Simulation summary

Task: estimate the LDA result for Sn₂Ge₆SeS₇ (Cm) (remark: doubtful: it includes the strain energy of another functional's geometry).
Answer: energy of mixing from SnGe3Se4 and SnGe3S4 in the Pm structure 2.568 meV/atom

Task: estimate the LDA result for Sn2Ge6Se7S (Cm) (remark: doubtful: it includes the strain energy of another functional's geometry).
Answer: energy of mixing from SnGe3Se4 and SnGe3S4 in the Pm structure 2.853 meV/atom